We ran r²SCAN on Li2LaGa2 in I4/mmm and found that its net moment is 0.00 μB per atom.